Relaxed structures from a DFT study of Al on La's site next to F on O's site in La2O3 (P-3m1); on the O site with 6 La at a mean 2.73 Å

They can include metastable forms, forms that only their symmetry keeps from distorting, and reference structures, such as a clean host or a free molecule. Many lattices were held, and may come from another functional. Learned potentials proposed many of the starting structures, and made any amorphous part.

A supercell with the defect (1 Al, 1 F, 47 La and 71 O atoms, net moment 1 μB), relaxed in HSE06:
120
Lattice="0 13.6321 0 11.8057 -6.816 0 0 -6.816 -12.254" pbc="T T T"
O 9.856 -10.234 -12.213
F 5.905 -3.131 -12.192
O 0.062 -0.063 -12.193
O 11.777 0.003 -12.198
O 7.847 0.078 -12.214
O 1.96 3.392 -12.215
O 3.606 -6.926 -12.127
O 8.18 -6.938 -12.117
La 5.911 -7.905 -10.791
La 7.942 -4.61 -10.761
La 1.99 -1.136 -10.755
La 9.805 -1.132 -10.765
La 11.777 -11.404 -10.713
La 9.871 -7.957 -10.733
La 3.868 -4.613 -10.746
La 5.904 -1.024 -10.73
La 0.016 2.236 -10.74
La 3.893 2.328 -10.741
La 7.912 2.317 -10.733
La 1.925 5.673 -10.742
O 5.905 -5.628 -10.17
O 7.852 -9.077 -10.05
O 0.076 -2.334 -10.079
O 3.967 -2.303 -10.126
O 7.833 -2.287 -10.133
O 11.73 -2.326 -10.103
O 1.986 1.132 -10.084
O 9.82 1.131 -10.054
O 5.901 1.244 -10.104
O 3.955 4.553 -10.074
O 1.928 -5.661 -10.014
O 9.873 -5.673 -10.022
O 5.899 -7.882 -8.351
O 3.923 -4.57 -8.31
O 7.885 -4.556 -8.332
O 9.827 -1.151 -8.335
O 1.981 -1.141 -8.328
O 5.891 -1.069 -8.325
O 0.014 2.259 -8.273
O 3.922 2.291 -8.289
O 7.884 2.298 -8.262
O 1.93 5.673 -8.272
O 11.781 -11.375 -8.237
O 9.873 -7.961 -8.238
La 5.918 -5.649 -7.668
La 3.937 -2.288 -7.694
La 7.857 -2.268 -7.699
La 11.78 -2.287 -7.662
La 5.909 1.193 -7.664
La 3.951 4.584 -7.678
La 7.84 4.597 -7.657
La 9.837 -5.679 -7.613
La 0.038 -2.287 -7.642
La 1.972 1.119 -7.65
La 9.821 1.096 -7.624
La 1.954 7.946 -7.608
O 7.82 -6.772 -6.151
O 5.901 -3.35 -6.175
O 7.888 -0.067 -6.199
O 5.852 3.518 -6.203
O 2.038 -3.357 -6.129
O 9.792 -3.398 -6.114
O 0.085 0.007 -6.076
O 3.909 0.007 -6.144
O 11.77 -0.049 -6.102
O 1.986 3.381 -6.079
O 3.926 6.8 -6.101
O 9.82 3.389 -6.034
La 5.91 -1.122 -4.747
La 3.912 2.311 -4.738
La 7.963 2.351 -4.655
La 9.848 -7.997 -4.571
La 3.91 -4.5 -4.577
La 7.876 -4.524 -4.585
La 9.827 -1.188 -4.622
La 1.992 -1.121 -4.611
La 0.037 2.243 -4.576
La 1.944 5.683 -4.611
La 5.854 5.723 -4.622
La 11.722 2.271 -4.539
O 5.922 1.18 -4.193
O 9.837 -5.677 -3.959
O 9.773 1.047 -3.978
O 7.792 4.597 -3.995
O 1.959 7.966 -3.956
O 0.047 11.369 -3.957
O 4.015 -2.223 -3.918
O 7.781 -2.234 -3.921
O 2.05 1.178 -3.907
O 0.008 4.517 -3.943
O 3.905 4.502 -3.923
O 5.89 7.992 -3.942
Al 5.878 1.16 -2.384
O 1.942 -1.151 -2.186
O 9.847 -1.157 -2.191
O 1.991 5.66 -2.163
O 5.899 5.683 -2.16
O 7.869 -4.479 -2.149
O 5.887 -0.617 -2.146
O 4.355 2.074 -2.134
O 7.398 2.059 -2.099
O 0.039 2.256 -2.144
O 9.807 5.73 -2.14
O 0.002 9.016 -2.123
O 3.935 9.147 -2.139
La 9.704 1.164 -1.558
La 3.944 4.509 -1.555
La 7.908 4.463 -1.613
La 11.756 4.5 -1.552
La 9.837 -5.638 -1.51
La 11.799 -2.272 -1.521
La 3.962 -2.151 -1.508
La 7.822 -2.137 -1.514
La 2.07 1.111 -1.501
La 1.984 7.951 -1.511
La 5.911 7.972 -1.526
O 5.904 -3.162 -0.108
O 2.146 3.313 -0.105
O 9.699 3.323 -0.054
O 3.965 6.812 -0.005
